Simulation summary

HSE06 gives V_Ga near the a-SiO2/a-InGaZnO4 interface (d_int = 2.6 Å (in a-InGaZnO4, from interface #1)) (remark: one site in one model; shallow levels aren't counted; the defect moves or rebonds away from this site; includes a wider rearrangement of the stack) a stable charge with the Fermi level at the VBM of amorphous InGaZnO4 of 3 e and a stable charge with the Fermi level at the CBM of amorphous InGaZnO4 of -3 e.